Calculated properties

vdW-DF predicts that a sheet of InGaS2 (R3m) (1 layer) has a m_e* of 0.23 mₑ.

GGA-PBE gives Cu2 Mg1 O4 Ti1 (C2/m, monoclinic) a m_e* of 0.82 mₑ.

revTPSS predicts that Be2 La1 O5 Sc1 (Cc, monoclinic) has a m_e* of 1.12 mₑ.

DFT-LDA gives ordered Ba0.5Sr0.5ZrO3 (Fm-3m, cubic) a m_e* of 0.47 mₑ.

DFT-LDA predicts that SnSe2 (Fdd2) has a m_e* of 0.14 mₑ. In the lab, SnSe2 (trigonal, P-3m1) shows an electron mass of 2.9 m_e (density-of-states).

DFT-LDA gives Br4 Pb1 Sn1 (C2/m, monoclinic) a m_e* of 0.41 mₑ.

GGA-PBEsol predicts that Bi2 Ca4 S1 (Fmmm, orthorhombic) has a m_e* of 0.07 mₑ.

r²SCAN predicts that ordered In0.5Al0.25Ga0.25Sb (I-42m, tetragonal) has a m_e* of 0.04 mₑ.

PBE+D3(BJ) predicts that Mo2WSe3Te3 (Cm) (remark: doubtful) has a m_e* of 0.52 mₑ.

GGA-PBEsol predicts that Hf1 O9 Sn1 Sr3 Zr1 (Amm2, orthorhombic) has a m_e* of 0.43 mₑ.

GGA-PBEsol predicts that Li4 N2 Sr1 (I4_1/amd, tetragonal) has a m_e* of 0.27 mₑ.

DFT-LDA gives a freestanding sheet of ordered SnS1.5Se0.5 (Pm, monoclinic) (3L) a m_e* of 0.36 mₑ.